{"formula": "In3Zr5", "sg": "No. 69", "xc": "DFT (PBEsol)", "enthalpy of formation [eV per atom]": -0.29}
{"formula": "ScBaNaSi2O7", "sg": "No. 11", "case": "neutral O monovacancy (site 2 of 5), 24 atoms/cell", "xc": "SOGGA11", "calculated largest energy gap near the Fermi level [eV]": 2.841, "calculated highest occupied to lowest unoccupied eigenvalue gap [eV]": 2.841}
{"formula": "Ta4NiPt3Si4", "sg": "P-43m", "xc": "mBEEF", "remark": "doubtful: the cell and its end members may not have kept one structure", "ΔE_mix vs. F-43m TaPtSi and F-43m TaNiSi [meV per atom]": -28.57}
{"formula": "IrTi3", "sg": "No. 71", "case": "(010) slab, slab thickness = 8.8 Å", "xc": "DFT-LDA", "remark": "doubtful: it includes the strain energy of another functional's geometry", "surface energy per unit area [J/m²]": 2.58}
{"formula": "W2SeTe3", "case": "sheet", "xc": "HSE06 hybrid DFT", "remark": "doubtful", "VBM depth below vacuum [eV]": 5.00}
{"formula": "SrPbSe2", "sg": "P4/mmm", "xc": "DFT-LDA", "remark": "doubtful: it includes the strain energy of another functional's geometry", "enthalpy of formation [eV per atom]": -1.31}
{"formula": "antiperovskite Rb3AuO", "sg": "Pm-3m", "xc": "HSE06 hybrid DFT", "calculated largest energy gap near the Fermi level [eV]": 1.054, "calculated highest occupied to lowest unoccupied eigenvalue gap [eV]": 1.054}
{"formula": "Ti2HfIr2CoAlGa", "sg": "I212121", "xc": "PET-OMat-S (machine-learned potential)", "remark": "doubtful: it relaxed to a cell whose proportions differ from the given one's by over 8%", "enthalpy of formation [eV per atom]": -0.64}
{"formula": "CuGeAsTe", "sg": "No. 160", "case": "Sn-on-As substitution, sublattice concentration 1/7", "xc": "DFT (PBEsol)", "DOS near EF (about ±0.4 eV) [states/eV per atom]": 0.277}
{"formula": "SrRu2Ge2", "sg": "I4/mmm", "case": "(101) surface, 7.9 Å film", "xc": "DFT (PBEsol)", "calculated electronic band gap [eV]": 0.00}
{"formula": "Sn4ZnRu", "sg": "No. 140", "case": "neutral Zn on the Ru site, 24 atoms/cell", "xc": "r2SCAN meta-GGA", "mean radial displacement of the defect's first coordination shell (positive outward) [angstrom]": 0.059, "greatest distance moved by any host atom [angstrom]": 0.075}
{"formula": "TiNi9Sb2", "sg": "P4/mmm", "xc": "HSE06 hybrid DFT", "DOS near EF (about ±0.4 eV) [states/eV per atom]": 0.412}
{"formula": "GaCu2PtSc4", "sg": "No. 166", "xc": "DFT-LDA", "DOS near EF (about ±0.4 eV) [states/eV per atom]": 0.731}
{"formula": "Ga2TiF8", "sg": "No. 12", "xc": "DFT (PBEsol)", "directionally averaged hole effective mass (harmonic mean) [m0]": 1.115, "Hill shear modulus [GPa]": 22.53, "VRH Young's modulus [GPa]": 59.11, "Poisson's ratio (Voigt–Reuss–Hill average)": 0.312, "longitudinal sound speed in the polycrystalline material [km/s]": 4.659}
{"formula": "Ba2HfSe4", "sg": "P21/m", "case": "neutral Hf vacancy, 28-atom cell, from the pure elements", "xc": "r²SCAN+SOC", "remark": "doubtful: it includes the strain energy of another functional's geometry", "defect formation energy [eV]": 6.01}
{"formula": "YNiSi", "sg": "I41md", "case": "neutral Ni vacancy, 30-atom cell, from the pure elements", "xc": "BEEF-vdW", "remark": "doubtful: it includes the strain energy of another functional's geometry", "defect formation energy [eV]": 1.79}
{"formula": "aluminium thiophosphate (AlPS4)", "sg": "No. 12", "case": "2D slab, 1-layer-thick film", "xc": "rVV10", "VBM depth below vacuum [eV]": 6.33}
{"formula": "Ti2HfCr3N6", "sg": "No. 156", "xc": "PBEsol+DMFT", "largest long-lived d-shell local moment in the paramagnetic state [Bohr magnetons]": 2.689, "maximum instantaneous local moment of a d shell [Bohr magnetons]": 2.960}
{"formula": "GaHf3N2", "sg": "No. 194", "case": "neutral B interstitial, 48 atoms/cell", "xc": "HSE06 hybrid DFT", "DOS near EF (about ±0.4 eV) [states/eV per atom]": 0.222}
{"formula": "WNb2CN2", "sg": "No. 187", "case": "(11-20) slab, slab thickness = 7.3 Å", "xc": "HSE06 hybrid DFT", "DOS near EF (about ±0.2 eV) [states/eV per atom]": 0.369}
{"formula": "IrAl2", "sg": "P31m", "case": "Sn substituting for Al (13-fold site), 1 in 36", "xc": "rev-vdW-DF2", "DOS near EF (about ±0.4 eV) [states/eV per atom]": 0.239}
{"formula": "alpha-nickel(II) molybdate", "case": "Au-on-Mo substitution (site 2 of 2), sublattice concentration 1/4", "xc": "DFT (PBEsol)", "energy of substitution [eV]": 9.23}
{"formula": "CoHgC4N4Se4", "sg": "No. 1", "xc": "HLE16", "largest local magnetic moment (spin contribution) [Bohr magnetons]": 2.564}
{"formula": "mercury polonide (HgPo)", "sg": "No. 152", "xc": "r2SCAN meta-GGA", "B0 [GPa]": 16}
{"formula": "ZrSeTe", "sg": "No. 11", "case": "2D slab, 1-layer-thick film", "xc": "rVV10", "DOS near EF (about ±0.2 eV) [states/eV per atom]": 0.202}
{"formula": "SnGe3", "sg": "I-42d", "case": "neutral Sn vacancy, 32-atom cell", "xc": "DFT (PBEsol)", "DOS near EF (about ±0.4 eV) [states/eV per atom]": 0.248}
{"formula": "B2 VRu", "sg": "Pm-3m", "xc": "HSE12s", "DOS near EF (about ±0.4 eV) [states/eV per atom]": 1.122}
{"formula": "NbTa2ZrN4", "sg": "No. 99", "case": "(110) slab, slab thickness = 4.4 Å", "xc": "HSE06 hybrid DFT", "work function [eV]": 2.72}
{"formula": "AlGa6P3As4", "sg": "No. 8", "case": "Ti-on-Ga substitution (site 3 of 6), sublattice concentration 1/18", "xc": "r2SCAN meta-GGA", "net spin magnetization integrated over the cell [Bohr magnetons]": 1, "largest local magnetic moment (spin contribution) [Bohr magnetons]": 0.788}
{"formula": "CoCuAs", "sg": "No. 129", "case": "Bi-on-As substitution, sublattice concentration 1/8", "xc": "PBEsol+DMFT", "largest long-lived d-shell local moment in the paramagnetic state [Bohr magnetons]": 0.266, "maximum instantaneous local moment of a d shell [Bohr magnetons]": 1.412}
{"formula": "orthorhombic perovskite yttrium orthoscandate", "case": "(001) slab, slab thickness = 5.4 Å", "xc": "TM", "VBM depth below vacuum [eV]": 5.78}
{"formula": "GaPtCoTi", "sg": "No. 119", "xc": "DFT (PBEsol)", "stiffness matrix element C13 [GPa]": 166.8, "stiffness matrix element C33 [GPa]": 322.1, "stiffness matrix element C44 [GPa]": 83.29, "Poisson's ratio (Voigt–Reuss–Hill average)": 0.343}